First-principles data

We ran ωB97M-V//ωB97X-D3(BJ) on gaseous GaMe2(NH3) (name: amminedimethylgallium) and found that its √⟨r²⟩ for the orbital holding the added electron in the fragmented anion is 2.2 Å. When a free-standing (010) nanofilm (thickness 0.41 nm) of TiSi2 (titanium disilicide) (#70) (cell axes a, b, c in order of increasing length, atomic layers: 6, termination: Si on both faces, unrelaxed outermost Si–Ti interlayer spacing: 0.72 Å) is calculated with PBEsol on rescaled r2SCAN geometries (remark: partly reconstructed from the ideal cut), the DOS at E_F is 0.437 states/(eV atom). We ran HISS on an O vacancy holding one H in amorphous In-Zn oxide (In:Zn = 1:3) (mean over sites) (remark: a learned potential made the glass; not checked against measurements; in r2SCAN it would probably ionise first at some sites) and found that its lowest single-hop barrier from metal-bound H to hydroxyl, charge state +1 is 1.46 eV. We ran HSE06 on r2SCAN geometries (VASP) on interstitial Ag at the (111) extrinsic stacking fault in Si (silicon) (#227) (q = +1, with respect to the lowest-energy site in the bulk) (remark: not checked against measurements) and found that its segregation energy at a site with 4 silicon neighbours, 0.4 Å from the fault centre is -0.032 eV and its segregation energy at a site with 6 silicon neighbours, 3.1 Å from the fault centre is -0.248 eV. We ran r2SCAN meta-GGA on Rh on the Zn site in wurtzite zinc oxide (#186) and found that its Bader charge on Rh for defect charge state q = +3 is 1.67 e, its Bader charge on Rh for defect charge state q = +2 is 1.51 e and its Bader charge on Rh for defect charge state q = 0 is 0.99 e. When the initial uptake of tricarbonyl(trimethylenemethane)ruthenium after the inhibitor acetic acid (100 Pa; a full layer wherever it stays) on natively oxidized Cu (modeled by Cu2O(100), 5.6 μ-OH/nm²) vs amorphous SiO2 (4.1 OH/nm²) (precursor partial pressure 10 Pa) is calculated with transition-state theory on r2SCAN+rVV10 (no better than guessing on published processes) (remark: this method missed its lab check on sticking probabilities; first steps on ideal surfaces, not a film's selectivity; one patch of a glass that a learned potential made; the reference surface relaxed to a lower form; the slab has a lower form; this approach missed its lab check on selectivity; uptake on SiO2 may be too high; uptake on oxidised Cu is rough), the log10(rate on oxidised Cu / rate on SiO2) at 150 °C is -3.1 and the log10(rate on oxidised Cu / rate on SiO2) at 250 °C is -2.4. When W (tungsten) (#229) (pure shear stress on the (112) plane in the [11-1] direction) is calculated with r2SCAN meta-GGA, the volumetric strain at a shear strain of 1.4% is 0.0 %, the volumetric strain at a shear strain of 3.5% is 0.1 %, the volumetric strain at a shear strain of 7% is 0.2 %, the volumetric strain at a shear strain of 10.5% is 0.5 %, the volumetric strain at a shear strain of 14% is 0.9 % and the volumetric strain at a shear strain of 17.5% is 1.4 %. We ran harmonic transition-state theory on optB88-vdW//rev-vdW-DF2 on the reaction Mo((CH3)3CN)2(N(CH3)2)2* → Mo(CH3C(CH2)(CH3)N)((CH3)3CN)(N(CH3)2)2* + H* on Mo(110) (remark: the same calculation in rev-vdW-DF2 missed its lab check on barriers) and found that its log10 k_fwd (s⁻¹) at 200 °C is 5.1, its log10 k_fwd (s⁻¹) at 300 °C is 6.4, its log10 k_fwd (s⁻¹) at 400 °C is 7.3, its log10 of the reverse rate constant in s⁻¹ at 300 °C, per site at unit coverages is 3.0 and its reactive sticking coefficient at 300 °C (log10) is 0.0.